{"formula": "brannerite-type magnesium metavanadate", "sg": "C2/m, no. 12", "xc": "r2SCAN+U", "theoretical Eg [eV]": 3.0}
{"formula": "Cu₂SiSe₂S", "sg": "Cc, no. 9", "xc": "hybrid DFT (HSE06)", "formation energy [eV/atom]": -0.5}
{"formula": "Ti₄Hg₂N₃", "sg": "P-3m1, no. 164", "xc": "DFT (r2SCAN)", "modulus of rigidity [GPa]": 68, "modulus of elasticity [GPa]": 179}
{"formula": "Mo₃As", "sg": "I-42m, no. 121", "xc": "DFT (r2SCAN)", "formation energy [eV/atom]": 0.0}
{"formula": "Zn₁₅Ni₁₃Al₂O₃₂H₂", "sg": "Cm, no. 8", "xc": "r2SCAN+U", "largest site-resolved magnetic moment [μ_B]": 1.68, "magnetisation μ0M [T]": 0.04, "energy of the lowest non-ferromagnetic order relative to the ferromagnetic state [meV per magnetic atom]": -6}
{"formula": "Au₂Ca₃O₄", "sg": "C2/m, no. 12", "xc": "DFT (r2SCAN)", "ρ [g cm⁻³]": 6.98, "E_hull (compound itself excluded from the hull) [meV atom⁻¹]": 100, "cohesive energy [eV/atom]": 4.83}
{"formula": "In₇Au₈PbSe₁₆", "sg": "P-4, no. 81", "xc": "HSEsol", "ρ [g cm⁻³]": 7.06, "E_hull (compound itself excluded from the hull) [meV atom⁻¹]": 29}
{"formula": "Hf₃Y₂", "sg": "Cmcm, no. 63", "xc": "DFT (r2SCAN)", "B0 [GPa]": 60}
{"formula": "1T-tantalum carbosulfide", "sg": "P-3m1, no. 164", "xc": "DFT (r2SCAN)", "V/N [Å³ per atom]": 17}
{"formula": "Al₉Re₈Ge₇", "sg": "P4mm, no. 99", "case": "(001) face", "xc": "DFT (r2SCAN)", "specific surface energy [J m⁻²]": 1.6}
{"formula": "Ni₄Hf₃Si₄", "sg": "Immm, no. 71", "case": "(011) face, spin polarization neglected", "xc": "DFT (r2SCAN)", "specific surface energy [J m⁻²]": 2.5}
{"formula": "ScZr7C8", "sg": "Fm-3m", "xc": "DFT (r2SCAN)", "B0 [GPa]": 221}
{"formula": "Ga₇Nb₃Li₂O₂", "sg": "Pmma, no. 51", "xc": "DFT (r2SCAN)", "theoretical Eg [eV]": 0.0}
{"formula": "NaSiSe2", "sg": "P2/m", "xc": "derived from HSE06, and from the study of doping limits (r2SCAN+rVV10, against HSE06's band edges)", "energy span from the hole-doping limit to the electron-doping limit [eV]": 1.54}
{"formula": "Ba2Bi2O5", "sg": "P21/c", "xc": "a fit to the RPA's screening (on r2SCAN's bands)", "inverse screening radius [Å⁻¹]": 1.30}
{"formula": "AlGa₂Ru₂", "sg": "I4/mmm, no. 139", "case": "(001) face", "xc": "DFT (r2SCAN)", "work function Φ [eV]": 3.5}
{"formula": "Ti₂HfPdS₆", "sg": "P312, no. 149", "xc": "DFT (r2SCAN)", "V/N [Å³ per atom]": 19}
{"formula": "Ag2Mg7SnTe10", "sg": "P2", "case": "(111) surface", "xc": "r2SCAN+rVV10", "specific surface energy [J m⁻²]": 0.5}
{"formula": "Cu₂SrBa", "sg": "Pmmn, no. 59", "xc": "DFT (r2SCAN)", "formation energy [eV/atom]": 0.0}
{"formula": "CuPt2O6", "sg": "Pnnm", "xc": "DFT (r2SCAN)", "largest site-resolved magnetic moment [μ_B]": 0.92, "magnetisation μ0M [T]": 0.37, "modulus of the electron spin polarization P(EF) [%]": 84, "energy of the lowest non-ferromagnetic order relative to the ferromagnetic state [meV per magnetic atom]": 52}
{"formula": "Ta9W12SnBi", "sg": "P4/nmm", "xc": "DFT (r2SCAN)", "ρ [g cm⁻³]": 16.92, "E_hull (compound itself excluded from the hull) [meV atom⁻¹]": 42, "cohesive energy [eV/atom]": 7.58, "electronic density of states at the Fermi level N(EF) [per eV per atom]": 0.45}
{"formula": "HgZn3S4", "sg": "P63mc", "xc": "r2SCAN+rVV10", "mean specific surface energy of the Wulff polyhedron [J m⁻²]": 0.58, "proportion of the equilibrium particle surface occupied by the dominant facet type [%]": 42, "Wulff shape flatness": 1}
{"formula": "ZnMg₃O₄", "sg": "I-43m, no. 217", "xc": "DFT (r2SCAN)", "B0 [GPa]": 173}
{"formula": "Cu2MnTi3Se8", "sg": "R-3m", "xc": "DFT (r2SCAN)", "V/N [Å³ per atom]": 21}